r2SCAN with HSE06 band edges predicts that a lanthanum-on-barium substitution in tetragonal BaCuSeF (P4/nmm) (in the growth that favours it most) (remark: further charges may be stable) has a formation energy with Fermi level at valence band top (charge +1) of -0.28 eV.
r2SCAN gives the (110) surface of GdPtSb (F-43m) (ending in GdPtSb over GdPtSb, from the bulk band edges) an electron affinity of 3.30 eV.
r2SCAN+rVV10 with HSE06 band edges gives O vacancy in C8H12Br2O4 (P21/c) (site 4e at 0.12 0.07 0.11) (remark: Its formation energy is below zero at every Fermi level, so either the crystal takes up this defect in bulk, or a competing phase that would limit it isn't listed) a unpaired electrons (charge 0) of 0.00 and a unpaired electrons (charge -1) of 1.
r2SCAN+rVV10 gives ThPo2 (P-3m1) a formation energy of -1.02 eV per atom.
r2SCAN with HSE06 band edges gives F on O's site in Ag2(NO3)Br (Pnma) (site 4c at 0.29 0.25 0.71, in equilibrium with the phases into which the crystal would decompose) (remark: By its imaginary polar vibration the perfect crystal would distort at 0 K, and these numbers are for the undistorted form) a formation energy with Fermi level in mid gap of 1.03 eV.
r2SCAN with HSE06 band edges gives Al on Si's site in Al2Si2O7 (C2/m) (remark: The perfect crystal gains by a distortion that a defect or a carrier set off in another calculation, so it is probably unstable at 0 K, and these numbers are for the undistorted form) a zero phonon line (electron capture at charge 0) of 5.32 eV, a relaxation energy (electron capture at charge 0) of 1.40 eV, a mean phonon energy (electron capture at charge 0) of 77 meV, a classical barrier to nonradiative capture (electron capture at charge 0) of 2.76 eV, an emission peak if radiative (electron capture at charge 0) of 3.92 eV and an emission width at 300 K (electron capture at charge 0) of 0.81 eV.
r2SCAN+rVV10 gives trigonal Ag2HfCl6 (P-31m) an energy above hull of 19 meV/atom, a cohesive energy of 3.82 eV/atom, a density of 4.47 g/cm³ and a formation energy with spin-orbit coupling of -1.493 eV/atom.
r2SCAN+rVV10 with HSE06 band edges gives a nitrogen-on-oxygen substitution in triclinic C18H12Lu2O14 (P-1) (site 2i at 0.03 0.54 0.62, in equilibrium with the phases into which the crystal would decompose) a formation energy with Fermi level in mid gap of 3.19 eV.